First-principles data

Crystal & Symmetry & Case & Functional & Remark & Result \\
\hline
Mo3 V4 & R$\bar{3}$m, No. 166 & neutral Mo vacancy (Vac$_\text{Mo}$) (next to 8 V), supercell size: 28 atoms, chemical potential limit: V-rich & PBEsol & - & formation energy 3.30 eV \\
Al1 Pd8 & I4/mmm, No. 139 & (001) face, film 3.9 angstroms in thickness & SG4 & doubtful: it includes the strain energy of another functional's geometry & surface energy 1.98 J/m2 \\
CrP2 & C2/m & - & r²SCAN & - & volume 12.5 Å³/atom \\
Ni1 Pt2 Si3 Ti3 & P3m1, No. 156 & (11$\bar{2}$0) face, film 8.1 angstroms in thickness & PBEsol & - & electron affinity 3.75 eV \\
Fe4 Mn1 V5 & P4/mmm, No. 123 & (110) face, film 4.0 angstroms in thickness & SevenNet-0 (machine-learned potential) & - & surface energy 2.37 J/m2 \\
ZrF4 & P21/c & (001) surface, 7.7 Å film & WC & doubtful: it includes the strain energy of another functional's geometry & surface energy 0.57 J/m2 \\
Au1 Cu2 In1 & I$\bar{4}$m2, No. 119 & neutral Au vacancy (V$_\text{Au}$), 36-atom simulation cell & HSE06 & - & density of states within about 0.4 eV of the Fermi level 0.251 states/eV per atom \\
Cd1 Co4 Si3 & R3, No. 146 & - & r²SCAN & - & density of states within about 0.4 eV of the Fermi level 0.446 states/eV per atom; spin polarisation near the Fermi level -37.57 %; largest spin moment on one atom 0.706 μB \\
Ge1 Ni3 Si2 & - & (001) surface slab, approximately 8 Å in thickness, {101}-oriented in the parent tetragonal frame, platinum in place of the outermost nickel & PBEsol & - & mean distance to the nearest neighbour 2.328 Å; height between the outermost atoms 7.142 Å; distance from a replaced site to the nearest atom of the rest of the film 2.309 Å \\
Cd1 Pb4 S5 & Immm, No. 71 & (001) face, film 10.3 angstroms in thickness & r2SCAN+SOC & doubtful: it includes the strain energy of another functional's geometry & surface energy 0.65 J/m2 \\
ε-TiO & - & Pb substitutional on Ti (Pb$_\text{Ti}$) (3-fold site), 1 out of 18 & HSE06 & - & substitution energy 5.62 eV \\
Au1 Cu5 Zn2 & Pbam, No. 55 & Ag substitutional on Au (Ag$_\text{Au}$), 1 out of 4 & HSE06 & - & density of states within about 0.4 eV of the Fermi level 0.224 states/eV per atom \\